OH-terminated amorphous SiO2 (4.1 OH nm⁻²), butanethiol adsorbed, lateral cell area: 1.45 nm² by transition-state theory on ωB97M-V//r2SCAN+rVV10 (remark: not checked against measurements; one patch of a glass that a learned potential made; the slab has a lower form) => Ea(molecular desorption, 250 °C) in the Arrhenius rate law 0.82 eV, log10 of the first-order rate constant for molecular desorption in s⁻¹ at 150 °C 7.6, log10 of the first-order rate constant for molecular desorption in s⁻¹ at 250 °C 9.5, log10 of the first-order rate constant for molecular desorption in s⁻¹ at 350 °C 10.8, log10 of the first-order rate constant for molecular desorption in s⁻¹ at 450 °C 11.7
a-Si3N4 with 4.3 NH2/nm² and 4.3 NH/nm², H2O adsorbed on a full inhibitor layer of HCOOH (bound by HCOOH + NH2* → CHO2* + NH3; 4.3 per nm²), lateral cell area: 1.16 nm² by transition-state theory on HSE06-D3(BJ)//r2SCAN+rVV10 (remark: r2SCAN+rVV10 missed its lab check on layers' densities and losses; one patch of a glass that a learned potential made; the slab has a lower form) => Ea(molecular desorption, 250 °C) in the Arrhenius rate law 0.36 eV, log10 of the first-order rate constant for molecular desorption in s⁻¹ at 150 °C 11.2, log10 of the first-order rate constant for molecular desorption in s⁻¹ at 250 °C 12.1, log10 of the first-order rate constant for molecular desorption in s⁻¹ at 350 °C 12.6, log10 of the first-order rate constant for molecular desorption in s⁻¹ at 450 °C 13.0
amorphous Al2O3 with a surface F density of 7.2 nm⁻², MoOCl4 adsorbed, lateral cell area: 1.11 nm² by transition-state theory on r2SCAN+rVV10 (remark: not checked against measurements; includes a rearrangement of the surface; one patch of a glass that a learned potential made; the slab has a lower form) => Ea(molecular desorption, 250 °C) in the Arrhenius rate law 1.15 eV, log10 of the pre-exponential factor for molecular desorption in s⁻¹ at 250 °C 17.2, log10 of the first-order rate constant for molecular desorption in s⁻¹ at 150 °C 3.5, log10 of the first-order rate constant for molecular desorption in s⁻¹ at 250 °C 6.2, log10 of the first-order rate constant for molecular desorption in s⁻¹ at 350 °C 7.9, log10 of the first-order rate constant for molecular desorption in s⁻¹ at 450 °C 9.2
amorphous Si2N2O with 1.7 NH2, 3.4 OH and 3.4 NH per nm², MoOCl4 adsorbed, 1.18 nm² cell by transition-state theory on HSE06-D3(BJ)//r2SCAN+rVV10 (remark: not checked against measurements; one patch of a glass that a learned potential made; the slab has a lower form) => Ea(molecular desorption, 250 °C) in the Arrhenius rate law 1.14 eV, log10 of the first-order rate constant for molecular desorption in s⁻¹ at 150 °C 3.5, log10 of the first-order rate constant for molecular desorption in s⁻¹ at 250 °C 6.2, log10 of the first-order rate constant for molecular desorption in s⁻¹ at 350 °C 7.9, log10 of the first-order rate constant for molecular desorption in s⁻¹ at 450 °C 9.1
clean (110) facet of W, MoCl5 adsorbed on a full inhibitor layer of 1,2,4-triazole (bound by triazole → C2H3N3*; 2.7 per nm²), less one molecule per cell,, lateral cell area: 1.48 nm² by transition-state theory on r2SCAN+rVV10 (remark: not checked against measurements; with estimated vibrations) => Ea(molecular desorption, 400 °C) in the Arrhenius rate law 6.70 eV, log10 of the pre-exponential factor for molecular desorption in s⁻¹ at 400 °C 18.7, log10 of the first-order rate constant for molecular desorption in s⁻¹ at 250 °C -45.9, log10 of the first-order rate constant for molecular desorption in s⁻¹ at 400 °C -31.5, log10 of the first-order rate constant for molecular desorption in s⁻¹ at 550 °C -22.4
OH-terminated amorphous HfO2 (6.7 OH nm⁻²), tetrakis(dimethylamido)hafnium adsorbed on a full inhibitor layer of 1,2,4-triazole (bound by triazole + OH* → C2H2N3* + H2O; 4.2 per nm²), lateral cell area: 1.19 nm² by transition-state theory on r2SCAN+rVV10 (remark: not checked against measurements; one patch of a glass that a learned potential made; with estimated vibrations) => Ea(molecular desorption, 250 °C) in the Arrhenius rate law 1.29 eV, log10 of the pre-exponential factor for molecular desorption in s⁻¹ at 250 °C 22.1, log10 of the first-order rate constant for molecular desorption in s⁻¹ at 150 °C 6.6, log10 of the first-order rate constant for molecular desorption in s⁻¹ at 250 °C 9.6, log10 of the first-order rate constant for molecular desorption in s⁻¹ at 350 °C 11.6
clean (0001) facet of Ru, (cyclopentadienyl)tris(dimethylamido)hafnium adsorbed on a full inhibitor layer of bis(dimethylamino)dimethylsilane (bound by SiMe2(NMe2)2 → SiC6H17N2* + ½ H2; 1.9 per nm²), lateral cell area: 1.57 nm² by transition-state theory on optB88-vdW//r2SCAN+rVV10 (remark: not checked against measurements; with estimated vibrations) => Ea(molecular desorption, 250 °C) in the Arrhenius rate law 0.84 eV, log10 of the first-order rate constant for molecular desorption in s⁻¹ at 150 °C 9.0, log10 of the first-order rate constant for molecular desorption in s⁻¹ at 250 °C 11.0, log10 of the first-order rate constant for molecular desorption in s⁻¹ at 350 °C 12.3
OH-terminated amorphous TiO2 (4.1 OH nm⁻²), bis(dimethylamino)dimethylsilane adsorbed, lateral cell area: 1.46 nm² by transition-state theory on HSE06-D3(BJ)//r2SCAN+rVV10 (remark: not checked against measurements; one patch of a glass that a learned potential made) => Ea(molecular desorption, 250 °C) in the Arrhenius rate law 1.16 eV, log10 of the first-order rate constant for molecular desorption in s⁻¹ at 150 °C 6.9, log10 of the first-order rate constant for molecular desorption in s⁻¹ at 250 °C 9.5, log10 of the first-order rate constant for molecular desorption in s⁻¹ at 350 °C 11.3, log10 of the first-order rate constant for molecular desorption in s⁻¹ at 450 °C 12.6